monoclinic Y4RhNi (No. 15), (110) surface, 12.4 Å thick layer by DFT (r2SCAN) => WF 3.27 eV
monoclinic Ta2MoS5Se (No. 8), 2D sheet, 1-layer by MS1 (remark: doubtful) => WF 5.90 eV
orthorhombic Pt3Si, (001) surface, 13.8 Å thick layer by r2SCAN+SOC => WF 5.09 eV
tetragonal MgYSc (No. 129), (100) surface, 8.4 Å thick layer by DFT (PBEsol) => WF 3.21 eV
tetragonal Hf2Pd3Ag (No. 99), (110) surface, 9.7 Å thick layer by hybrid DFT (HSE06) => WF 4.20 eV
trigonal La6Co2Pd (No. 162), (11-20) surface, 10.4 Å thick layer by r2SCAN+rVV10 => WF 2.67 eV
orthorhombic LaYPt2 (No. 38), (010) surface, 3.8 Å thick layer by hybrid DFT (HSE06) => WF 2.61 eV
orthorhombic Nb2CuSi2 (No. 71), (010) surface, 12.9 Å thick layer by r2SCAN+SOC => WF 4.48 eV